Simulation summary

compound & symmetry & system & method & remark & result \\
\hline
Ag-Sn compound AgSn5 & Fmmm & - & DFT-HSE06 & - & density of states within about 0.4 eV of the Fermi level 0.393 states/eV per atom \\
W2Ni3IrCo2 & Pm & - & MACE-MPA-0 (machine-learned potential) & - & volume 12.4 Å³/atom \\
Mg2Y4MnCrB2 & I4/mmm & - & DFT-r2SCAN & - & energy of formation -0.13 eV/atom \\
Sc-Mo-Al compound ScMo2Al4 & I4/mmm & - & SG4 & - & density of states within about 0.2 eV of the Fermi level 0.506 states/eV per atom \\
Fe4Al3Si (iron aluminum silicide) & P4/mmm & (110) slab, film thickness 6.0 Å & DFT-PBEsol & - & mean distance to the nearest neighbour 2.404 Å; distance between the film's outermost nuclei 4.230 Å; shortest distance between two atoms 2.310 Å \\
Ba3Sr3SnPb2Ge3 & C2 & - & PET-OMAD-S (machine-learned potential) & - & bulk modulus 29 GPa \\
YCrO4F & C2/m & N dopant on an O site (site 1 of 3), 1/16 substitution & GAM & doubtful & calculated widest gap near the Fermi level 1.043 eV \\
BaI2O6 & C2/c & Cs dopant on a Ba site, 1/4 substitution & DFT-r2SCAN & - & lattice constant a 12.98 Å; lattice constant b 7.716 Å; lattice constant c 8.534 Å; mean distance from the doped site to its 10 nearest neighbours 3.135 Å; change in volume per atom -0.238 % \\
LiUO3 & R3c & (11-20) surface, 5.4 Å film & DFT-PBEsol & - & surface energy 1.02 J/m2 \\
MgHN & Ama2 & (110) surface, 8.8 Å film & DFT-HSE06 & - & calculated smallest direct gap 3.436 eV \\
Ti-Ga compound TiGa2 & - & slab cut parallel to the (001) plane, thickness ≈ 12 Å, Ge substituted for the outermost Ga & DFT-PBEsol & - & density of states within about 0.2 eV of the Fermi level 0.515 states/eV per atom \\
Fe-Co-Pt compound FeCo2Pt & P4/mmm & Zn dopant on a Fe site, 12.5% Zn doping & DFT-PBEsol & - & density of states within about 0.4 eV of the Fermi level 1.088 states/eV per atom; spin polarisation near the Fermi level -41.79 %; net spin moment of the cell 47.48 μB; largest spin moment on one atom 2.771 μB \\